Calculated properties

1. reaction of NiCl2 with CH3SH to form Ni(CH3S)Cl and HCl in the gas phase: CCSD(T)//ωB97X-D3(BJ) (remark: the same calculation in ωB97M-V missed its lab check on transition metals' reaction enthalpies; a large T1 diagnostic) reaction enthalpy ΔH_r (298 K) 36.2 kJ mol⁻¹
2. reaction MoO2(acac)2* + O* → MoO2(CH3C(O)CC(CH3)O)(acac)* + OH* on Mo(110) precovered with 9.1 O per nm², 1.75 nm² cell, acac: acetylacetonate: RPBE//rev-vdW-DF2 (remark: the clean surface's cell may differ in width) change in transition-state energy from the clean surface, with both energies relative to the gas 2.51 eV
3. amorphous gallium zinc oxide with an atomic Ga:Zn ratio of 1:5, O atom (bonded to 1 Ga and 3 Zn; 3.75 Å from the defect) at interstitial H (charge +1; as a hydroxyl; nearest metals Zn at 2.4 Å, Ga at 2.5 Å, Zn at 2.6 Å, Zn at 2.6 Å and Zn at 2.8 Å): LAK on r2SCAN geometries (remark: such values missed their lab check; a learned potential made the glass; includes a lasting rearrangement of the glass; the sign means little, as η is near 1) ¹⁷O NMR quadrupolar coupling parameter C_Q 2.88 MHz
4. tetragonal Al3Ru2 (I4/mmm), vacancy-mediated migration of Zr, starting from an Zr_Ru–V_Ru pair, whose minimum-energy arrangement puts Zr on the Al sublattice: DFT-r2SCAN (remark: this method missed its lab check) activation energy of diffusion at a fixed vacancy concentration 2.79 eV
5. diamond cubic Si (Fd-3m), Ge on Si's site next to Te on Si's site, charge +1, spin 1/2, about C3v symmetry, nucleus: Si with 4 Si at 2.35 to 2.36 Å, 3.61 Å from the atom with the most spin, mean of 3 alike: r2SCAN on HSE06 geometries (remark: probably depends on the cell's size; sensitive to the k-mesh) net spin within the atom's Voronoi cell 0.008 electrons
6. bilayer of WSiGeN4 (N-Ge-N-W-N-Si-N from the bottom) on WSi2N4 midway between AbBcBbA BcCaCcB and AbBcBbA CaAbAaC stacking, stacking listed bottom to top, anions in uppercase, layers strained to a common in-plane lattice constant: rev-vdW-DF2 (remark: not checked against measurements) energy relative to AbBcBbA BcCaCcB stacking 14.27 meV per unit cell, spacing of the atomic planes bounding the van der Waals gap 3.035 angstrom, change in electrostatic potential from the bottom vacuum to the top vacuum 552.5 mV
7. amorphous In-Ga-Zn oxide (In:Ga:Zn = 2:3:1), O atom (bonded to 1 In and 2 Ga; 3.46 Å from the defect) at an O vacancy (charge +2; the missing O was bonded to 1 In and 2 Ga; nearest metals In at 2.0 Å, Ga at 2.3 Å, Ga at 2.5 Å, Ga at 3.5 Å and Ga at 3.7 Å): LAK on r2SCAN geometries (remark: such values missed their lab check; a learned potential made the glass; includes a lasting rearrangement of the glass) ¹⁷O NMR quadrupolar coupling parameter C_Q 4.20 MHz
8. a free-standing (101) film of 6 cation layers cut from tetragonal (P42/nmc) ZrO2, indexed on a 3.6 × 3.6 × 5.2 Å cell, bare, doped with 2 Sm for Zr and 1 O vacancy per 45 Å² cell, dopants in the outermost cation layer: LDA on r2SCAN+rVV10 geometries (remark: the same calculation in r2SCAN+rVV10 missed its lab check; the doped film is only metastable with the dopants in the middle) E_seg, energy with the dopants at the segregated site minus that with them at the film center -0.560 eV per Sm
9. Cl adsorbed on clean Ir(100), coverage 0.9 nm⁻², removal of one surface atom as Ir(g), periodic surface cell, 1.18 nm² in area: rev-vdW-DF2//r2SCAN+rVV10 (remark: not checked against measurements; an upper bound) removal energy of the most easily removed site found, with surface species providing any ligands 8.13 eV
10. amorphous mixed oxide of indium, gallium and zinc in the atomic proportions 3:2:1, O atom (bonded to 2 In and 1 Ga; 2.76 Å from the defect) at an O vacancy (charge +2; the missing O was bonded to 4 In; nearest metals In at 2.4 Å, In at 2.4 Å, In at 2.6 Å, In at 2.7 Å and Ga at 3.3 Å): LAK on r2SCAN geometries (remark: such values missed their lab check; a learned potential made the glass; includes a lasting rearrangement of the glass) ¹⁷O NMR quadrupolar coupling parameter C_Q 4.67 MHz
11. zinc-blende AsIn, Mn_{In}, charge state -1, 5 unpaired electrons, free-carrier scattering neglected, defect concentration 1 × 10²⁰ cm⁻³: HSE06 (partly with r2SCAN force constants) + T-matrix and Boltzmann transport (remark: the same calculation in r2SCAN missed its lab check on dopants that give free carriers; the defect's scattering is probably a little low; leaves out scattering by the defect's spin or reorientation; the change in the bonds probably reaches beyond the atoms calculated) 200 K lattice thermal conductivity 30.4 W/(m·K), 400 K lattice thermal conductivity 15.5 W/(m·K), 600 K lattice thermal conductivity 9.98 W/(m·K)
12. Nb adatom on a free-standing 1T-HfS2 monolayer with a nearest-neighbour S divacancy across the layer, one vacancy in the top and one in the bottom face, at the relaxed adatom position: r2SCAN+rVV10 q_Bader(Nb) 0.16 e, shortest Nb-S distance 2.42 angstrom, shortest Nb-Hf distance 2.79 angstrom
13. reaction RhCl(CO)2* → RhCl(CO)* + CO* on Al/Rh-terminated RhAl(110) precovered with 4.0 C2H5 per nm², slab area 1.01 × 10⁻¹⁴ cm² per cell: RPBE//rev-vdW-DF2 activation barrier relative to the adsorbed reactant 0.13 eV, transition-state energy referenced to the vapour-phase reactant -0.74 eV, change in transition-state energy from the clean surface, with both energies relative to the gas 0.93 eV
14. diffusion of the pair of substitutional Nb and a vacancy on Al sites along the Σ5 (310)[001] symmetric tilt grain boundary in CsCl-type IrAl: DFT-PBEsol (remark: not checked against measurements) segregation energy of the defect from the IrAl lattice interior (negative = trapped at the boundary) -1.47 eV
15. bare NiSi(010), in the setting Pnma, whose b is the shortest axis, surface Ni atom (bonded to 4 Si, and to I of the adsorbate; 0.1 Å above the adsorbate-free surface's top heavy atom; one of 2 alike) beside intact adsorbed SiI4, coverage 0.89 per nm²: RPBE ΔSCF on r2SCAN+rVV10 geometries (remark: its lab check passed, but had no case like this; the thin slab distorts; the surface is metastable, as it has a lower form; partly dissociated, with a bond stretched by over 18%; at best metastable, as a reacted form is lower) nickel 2p3/2 core-electron binding energy shift (ΔCEBE) from the same level in the substrate -0.72 eV
16. amorphous In-Ga oxide (In:Ga = 1:5), Ga atom (neighbours O at 1.82, 1.84, 1.89 and 1.91 Å; nearest metal Ga at 2.95 Å), defect-free, quenched sample 5: r2SCAN ΔSCF (remark: not checked against measurements; a learned potential made the glass) Ga 2p core-level shift (CLS) from the mean Ga binding energy in the pristine film 0.07 eV
17. interstitial H in amorphous In-Sn-Zn oxide (In:Sn:Zn = 1:1:1), 150-atom sample no. 4: HSE06 (relaxed in HSE06) (remark: a learned potential made the glass; the activation energy is too high, to judge by measurements on In-Ga-Zn oxides) effective long-range hopping barrier with the deepest site as energy zero, charge +1 1.27 eV
18. Ge–Ge oxidation by H2SO5(aq) in the Ge(GeH3)(OH)2-GeH3 cluster model of Ge, +3 explicit H2O, [preassociated etchant] = 1 M, stepwise oxidation: ωB97M-V/SMD//B3LYP-D4 (remark: this method missed its lab check; probably too high, as this functional overestimates saddles with a long O-O bond) electronic energy of the second transition state relative to the separated reactants (2 Ge-O bonds form, Ge-Ge breaks, O-O breaks and 2 H transfers) 50.2 kJ/mol
19. Hf on Si's site near the interface of HfO2 on Si(001), 8.1 Å into the Si from interface 2, the lower (001) face of Si against HfO2, at a site bonded to 4 Si, Fermi level at the VBM of Si, against hcp Hf and Si: HISS (remark: one site in one model; includes a wider rearrangement of the stack; its depth differs with its charge; a hybrid's energy for a metal is a doubtful reference; not checked against measurements) E_f (q = +2) 2.72 eV, E_f (q = +1) 3.03 eV
20. amorphous indium zinc oxide with an atomic In:Zn ratio of 2:1, In atom (bonded to 5 O; 3.33 Å from the defect) at interstitial H (charge +1; as a hydroxyl; nearest metals Zn at 2.4 Å, In at 2.6 Å, In at 2.7 Å, In at 2.7 Å and Zn at 3.0 Å): DFT-r2SCAN (remark: such values missed their lab check, which had only other elements; a learned potential made the glass; includes a lasting rearrangement of the glass) ¹¹⁵In NMR quadrupolar coupling parameter C_Q -207 MHz, η_Q 0.74
21. SiH2Cl adsorbed on Ru/Si-terminated CsCl-type RuSi(110) precovered with 16.5 Ru per nm², slab area 0.97 × 10⁻¹⁴ cm² per cell: optB88-vdW//rev-vdW-DF2 (remark: the same calculation in rev-vdW-DF2 missed its lab check on clean surfaces; the program warned about an electronic state; an adsorbed state may be short-lived) ΔE_f (vs. SiH4(g), HCl(g), H2(g)) -2.61 eV, change in adsorption energy relative to the clean surface (positive = weaker binding) -0.48 eV
22. zinc-blende AsGa, (As_{Ga} + V_{Ga}) complex, charge 0, spin 1/2, about C1 symmetry, nucleus: As with 3 Ga at 2.43 to 2.46 Å, with the most spin: PBEsol on HSE06 geometries (remark: probably depends on the cell's size) net spin within the atom's Voronoi cell 0.298 electrons
23. gaseous Co(CF3)(CO)3, name: tricarbonyl(trifluoromethyl)cobalt: PBE0-D3(BJ)//ωB97X-D3(BJ) (remark: a ground state's spin is unsure) electronic energy of the triplet state with respect to the singlet state 0.09 eV
24. hydroxylated α-cristobalite SiO2(101) (single silanols, 4.9 OH/nm²), C atom (in C4H12NO3Si; bonded to 3 H and C; one of 3 alike) of the adsorbed product of the step O-SiH2(NHtBu)* + O3 → O-SiH(NHtBu)(OOOH)* (earlier: SiH2(NHtBu)2 binds at O-H and loses NHtBu as tBuNH2), 0.61 nm⁻² coverage: HSE06 ΔSCF on r2SCAN+rVV10 geometries (remark: its lab check passed, but had no case like this; the product may have lower forms) binding energy E_b of the carbon 1s level with respect to the vacuum level of the surface without adsorbates (calibrated to one measured line) 290.26 eV